According to r2SCAN+rVV10 shifted to the HSE06 gap, Rb3NaAg2As2 (space group Pm) has a n at 589 nm along the indicatrix axis 37° from the crystallographic c axis of 2.92, a RI at 589 nm (vibration direction 49° from a) of 3.57 and a real part of the refractive index for E ∥ b at 589 nm of 4.01.
At the r2SCAN shifted to the HSE06 gap level, Ca2ScTaN4 (space group P2/m) shows a n at 589 nm along the indicatrix axis 40° from the crystallographic c axis of 3.37, a RI at 589 nm (vibration direction 22° from a) of 3.50 and a real part of the refractive index for E ∥ b at 589 nm of 3.71.
According to r2SCAN+rVV10 shifted to the HSE06 gap, monoclinic K<sub>3</sub>SbCl<sub>7</sub> (space group Cm) has a n at 589 nm along the indicatrix axis 33° from the crystallographic c axis of 0.89, a n (λ = 589 nm, E at 10° to b) of 1.67 and a RI at 589 nm (vibration direction 49° from a) of 1.77.
According to r2SCAN shifted to the HSE06 gap, orthorhombic LiNd<sub>4</sub>AuO<sub>8</sub> (space group Cmmm) has a n (E ∥ a, λ = 589 nm) of 2.18, a real part of the refractive index for E ∥ b at 589 nm of 2.00 and a n (E ∥ c, λ = 589 nm) of 2.18.
At the r2SCAN shifted to the HSE06 gap level, BaCa(O2)2 (space group P-1) shows a RI at 589 nm (vibration direction 32° from a) of 1.73, a n at 589 nm along the indicatrix axis 37° from the crystallographic c axis of 1.77 and a n (λ = 589 nm, E at 38° to b) of 1.88.
According to r2SCAN+U shifted to the HSE06 gap, trigonal CsMgUBr<sub>6</sub> (space group P-31c) has an index of refraction at 589 nm for light polarized perpendicular to the c-axis of 1.77 and a n (E ∥ c, λ = 589 nm) of 1.74.
According to r2SCAN shifted to the HSE06 gap + SOC, trigonal AgPbScF<sub>6</sub> (space group P-31c) has an index of refraction at 589 nm for light polarized perpendicular to the c-axis of 1.64 and a n (E ∥ c, λ = 589 nm) of 1.63.
According to r2SCAN+rVV10 shifted to the HSE06 gap, orthorhombic Sr<sub>2</sub>PbSe<sub>3</sub> (space group Immm) has a n (E ∥ a, λ = 589 nm) of 2.77, a real part of the refractive index for E ∥ b at 589 nm of 3.36 and a n (E ∥ c, λ = 589 nm) of 2.75.
According to r2SCAN+U shifted to the HSE06 gap, CsCeIn2Br6 (space group R3) has an index of refraction at 589 nm for light polarized perpendicular to the c-axis of 1.86 and a n (E ∥ c, λ = 589 nm) of 1.84.
According to r2SCAN shifted to the HSE06 gap, rhombohedral Ra<sub>2</sub>CdB<sub>6</sub>O<sub>12</sub> (space group R-3) has an index of refraction at 589 nm for light polarized perpendicular to the c-axis of 1.73 and a n (E ∥ c, λ = 589 nm) of 1.64.
At the r2SCAN+rVV10 shifted to the HSE06 gap level, RbLaVS4 (space group P-1) shows a RI at 589 nm (vibration direction 35° from a) of 1.95, a n at 589 nm along the indicatrix axis 53° from the crystallographic c axis of 2.30 and a n at 589 nm along the indicatrix axis 45° from the crystallographic c axis of 2.73.
According to r2SCAN shifted to the HSE06 gap, trigonal TlGaTeO<sub>6</sub> (space group P-31c) has an index of refraction at 589 nm for light polarized perpendicular to the c-axis of 2.19 and a n (E ∥ c, λ = 589 nm) of 2.23.
According to r2SCAN+U shifted to the HSE06 gap, triclinic V<sub>2</sub>O<sub>3</sub> (space group P-1) has a n (λ = 589 nm, E at 57° to b) of 2.28, a refractive index at 589 nm normal to the ab plane of 2.56 and a RI at 589 nm (vibration direction 28° from a) of 2.80.
According to r2SCAN+rVV10 shifted to the HSE06 gap, monoclinic C<sub>15</sub>H<sub>12</sub>N<sub>2</sub>O<sub>2</sub>S (space group P2<sub>1</sub>) has a refractive index at 589 nm for light polarized nearly perpendicular to the ab plane of 1.77, a real part of the refractive index for E ∥ b at 589 nm of 1.87 and a RI at 589 nm (vibration direction 5° from a) of 2.10.
According to r2SCAN+rVV10 shifted to the HSE06 gap, monoclinic C<sub>6</sub>H<sub>8</sub>CdN<sub>10</sub>S<sub>2</sub> (space group P2<sub>1</sub>/c) has a refractive index at 589 nm normal to the ab plane of 1.66, a n (E ∥ a, λ = 589 nm) of 1.83 and a real part of the refractive index for E ∥ b at 589 nm of 2.03.
According to r2SCAN+U shifted to the HSE06 gap, tetragonal Sr<sub>2</sub>BiCoO<sub>6</sub> (space group I4/m) has an index of refraction at 589 nm for light polarized perpendicular to the c-axis of 2.49 and a n (E ∥ c, λ = 589 nm) of 2.72.
At the r2SCAN shifted to the HSE06 gap level, La2SeSF2 (space group P4mm) shows an index of refraction at 589 nm for light polarized perpendicular to the c-axis of 2.56 and a n (E ∥ c, λ = 589 nm) of 2.35.
According to r2SCAN+U+rVV10 shifted to the HSE06 gap, Bi2FeF8 (space group C2/m) has a n at 589 nm along the indicatrix axis 55° from the crystallographic c axis of 1.89, a RI at 589 nm (vibration direction 36° from a) of 1.90 and a n (λ = 589 nm, E at 15° to b) of 1.90.
At the r2SCAN+rVV10 shifted to the HSE06 gap level, monoclinic Ag(C<sub>8</sub>H<sub>6</sub>ON<sub>4</sub>S)(PF<sub>6</sub>) (space group Cm) shows a n at 589 nm along the indicatrix axis 49° from the crystallographic c axis of 1.72, a RI at 589 nm (vibration direction 27° from a) of 1.90 and a real part of the refractive index for E ∥ b at 589 nm of 1.92.
According to r2SCAN+rVV10 shifted to the HSE06 gap, K4Sr2SnP4 (space group Cc) has a RI at 589 nm (vibration direction 24° from a) of 2.78, a n at 589 nm along the indicatrix axis 21° from the crystallographic c axis of 2.80 and a real part of the refractive index for E ∥ b at 589 nm of 2.83.
According to r2SCAN shifted to the HSE06 gap, tetragonal Na<sub>2</sub>Bi<sub>5</sub>AuO<sub>11</sub> (space group P4/mbm) has an index of refraction at 589 nm for light polarized perpendicular to the c-axis of 2.36 and a n (E ∥ c, λ = 589 nm) of 2.48.
According to r2SCAN+rVV10 shifted to the HSE06 gap, UBi3Rb3Te8 (space group R-3m, rhombohedral) has an index of refraction at 589 nm for light polarized perpendicular to the c-axis of 3.30 and a n (E ∥ c, λ = 589 nm) of 2.79.
At the r2SCAN+U shifted to the HSE06 gap level, tetragonal K<sub>2</sub>VO(P<sub>2</sub>O<sub>7</sub>) (space group P4bm) shows an index of refraction at 589 nm for light polarized perpendicular to the c-axis of 1.60 and a n (E ∥ c, λ = 589 nm) of 1.70.
At the r2SCAN+rVV10 shifted to the HSE06 gap level, monoclinic InGaTe<sub>3</sub> (space group Cc) shows a n at 589 nm along the indicatrix axis 34° from the crystallographic c axis of 3.70, a real part of the refractive index for E ∥ b at 589 nm of 3.67 and a RI at 589 nm (vibration direction 54° from a) of 4.04.